Simulation summary

SrMn2Si2 (I4/mmm) by r2SCAN -> opaque-surface solar absorptance α_sol 55 %, T_lum (film thickness 10 nm) 21 %, hyperbolic bandwidth 0.00 eV, interband ε2 averaged over 800–2500 nm 11
CsW(PO4)2 (C2/m) by r2SCAN+U -> per-atom electron population of the occupied O(2p) states 5.0, occupied O 2p band center relative to the valence band maximum -4.19 eV
CrTiC (P-62m) by r2SCAN -> bulk modulus 254 GPa
Ir6Zr5Mg (Immm) by r2SCAN -> Im ε_inter at ħω = 3 eV 16, Im ε_inter at ħω = 5 eV 14